Compound & System & Functional & Remark & Transition level above valence band of amorphous In2O3 (+5/+4) [eV] \\
\hline
O vacancy with added N near the amorphous HfO$_2$/amorphous In$_2$O$_3$ interface & 0.0 Å into the amorphous HfO2 from interface 1 & TASK & one site in one model; the defect moves or rebonds away from this site; includes a wider rearrangement of the stack; its depth differs with its charge; the same calculation in HSE06 missed its lab check & 0.71 \\